r²SCAN predicts that Gd2LuAu2 intermetallic in P4/mbm, No. 127 has an enthalpy of formation of -0.7 eV per atom. r²SCAN predicts that dysprosium manganese germanide (DyMn6Ge6) in P6/mmm, No. 191 has an enthalpy of formation of -0.3 eV per atom. PBE gives potassium lanthanum fluoride (K3LaF6) in P21/c, No. 14 an enthalpy of formation of -3.3 eV per atom. r2SCAN+D4 gives SbAsCl5F3 in Cm, No. 8 an enthalpy of formation of -1.4 eV per atom. r²SCAN predicts that sodium gold niobium oxide (Na3AuNb2O4) in R-3m, No. 166 has an enthalpy of formation of -2.0 eV per atom. r²SCAN gives Mn2CoBe3 intermetallic in P63/mmc, No. 194 an enthalpy of formation of -0.2 eV per atom. r²SCAN predicts that manganese osmium silicide (Mn2OsSi) in F-43m, No. 216 has an enthalpy of formation of -0.3 eV per atom. r²SCAN gives scandium nickel carbide (ScNiC) in P42/mmc, No. 131 an enthalpy of formation of -0.5 eV per atom.